We ran rev-vdW-DF2 on the CH3CH2I* → C2H5* + I* step on an Rh(111) slab with 2.5 Me-amd per nm² already adsorbed (1.57 nm² cell, Me-amd: N,N'-dimethylacetamidinate) and found that its r(C···I) of the scissile bond in the transition structure is 2.80 Å, its imaginary frequency of the transition state (magnitude, rigid slab) is 275 cm^-1, its net atomic Bader charges summed over the adsorbate in the transition state is -0.04 e and its zero-point energy correction to the forward activation energy is -0.06 eV.

We ran RPBE//r2SCAN+rVV10 on the reaction OH* + H* → H2O(g) (recombinative desorption) at an adatom and the nearest rest atom (N-H and Ga-OH) on otherwise H-terminated GaN(0001)-(2×2) with N adatoms (1.05 nm² supercell) (remark: not checked against measurements; other bonds change too) and found that its ΔE_rxn (separated products) is 2.85 eV, its reaction energy ΔE before by-product desorption, products adsorbed is 0.00 eV and its energy needed to release the adsorbed product into the gas phase is 2.85 eV.